DFT-PBEsol gives the band of the O-H stretch of weakly hydrogen-bonded OH bonded to Si (the lower in wavenumber of 2 such; one mode per cell) at the reacting site before the step O-HfI3* + H2S → O-HfI2(SH)* + HI (earlier: HfI4 binds at O-H and loses I as HI) on hydroxylated α-cristobalite SiO2(101) (single silanols, 4.9 OH/nm²) (1.6 nm² cell) (remark: not checked against measurements) a per-cell infrared absorption intensity for light polarized normal to the surface of 150 km/mol.